Simulation summary

trigonal AlN (P3m1)
functional: r2SCAN, of the electrons alone, at long wavelengths
linear birefringence: 0.020
index of refraction (n): 2.057
observed: AlN (wurtzite, P63mc): refractive index 2.1 (at 555 nm, 300 K)